Computed values

Q: What does r2SCAN+DMFT at 600 K give for LiV6O7 [R-3, rhombohedral] (double counting: following, kelvin: 600)?
A: The smaller of the magnetic-ion shares of the valence and conduction band edge states in DMFT, taken as 0 when no gap exists or a wide band sets it is 0.00 %.

Q: What does r2SCAN+DMFT at 600 K with a fixed double counting give for NiCu2N [P4/mmm, tetragonal] (double counting: fixed, kelvin: 600)?
A: The smaller of the magnetic-ion shares of the valence and conduction band edge states in DMFT, taken as 0 when no gap exists or a wide band sets it is 0.00 %.

Q: What does PBEsol+DMFT at 600 K with a fixed double counting give for Ca2Ni9B [P6/mmm] (double counting: fixed, kelvin: 600)?
A: The smaller of the magnetic-ion shares of the valence and conduction band edge states in DMFT, taken as 0 when no gap exists or a wide band sets it is 0.00 %.

Q: What does r2SCAN+DMFT at 600 K with no U on the anions give for CuHfF7 [P2_1, monoclinic] (double counting: following, kelvin: 600)?
A: The smaller of the magnetic-ion shares of the valence and conduction band edge states in DMFT, taken as 0 when no gap exists or a wide band sets it is 24 %.

Q: What does r2SCAN+DMFT at 600 K with a fixed double counting give for YCo2Al [Pmma, orthorhombic] (double counting: fixed, kelvin: 600)?
A: The smaller of the magnetic-ion shares of the valence and conduction band edge states in DMFT, taken as 0 when no gap exists or a wide band sets it is 0.00 %.

Task: estimate the r2SCAN+DMFT at 600 K with a fixed double counting result for MnFe3BAs2 [P4_2/m, tetragonal] (double counting: fixed, kelvin: 600).
Answer: smaller of the magnetic-ion shares of the valence and conduction band edge states in DMFT, taken as 0 when no gap exists or a wide band sets it 0.00 %

Q: What does r2SCAN+DMFT at 1000 K with a fixed double counting give for Mn2Pd [Immm, orthorhombic] (double counting: fixed, kelvin: 1000)?
A: The smaller of the magnetic-ion shares of the valence and conduction band edge states in DMFT, taken as 0 when no gap exists or a wide band sets it is 0.00 %.

Q: What does r2SCAN+DMFT at 600 K give for 3R-niobium disulphide (double counting: following, kelvin: 600)?
A: The smaller of the magnetic-ion shares of the valence and conduction band edge states in DMFT, taken as 0 when no gap exists or a wide band sets it is 0.00 %.